amorphous InGaZnO4 of low density (5.53 g/cm³), In atom (bonded to 4 O; to 5 O without the defect; 3.86 Å from the defect) at interstitial H (charge -1; as H on metal; nearest metals Ga at 1.6 Å, Zn at 1.7 Å, Ga at 3.1 Å, Ga at 3.1 Å and Ga at 3.1 Å) by r²SCAN (remark: not checked against measurements; a learned potential made the glass; usually not the lowest form at this charge; without the cell's charged background, about 0.2 eV higher per unit of positive charge; with the core hole its sign may differ) => initial-state In 1s binding-energy shift (relative to its element's mean in the defect-free film) 0.71 eV, initial-state In 1s binding-energy shift (relative to the same atom without the defect) 0.29 eV